DFT results

Crystal  Space group  Method  Result
Sr2Y2Au2Se3S3  Pm  HSE06 hybrid DFT  mean distance from Se to its 5 nearest neighbours 2.968 Å; mean distance from S to its 5 nearest neighbours 2.812 Å
monoclinic YAgSSe  P21  r2SCAN meta-GGA  mean distance from Se to its 5 nearest neighbours 2.802 Å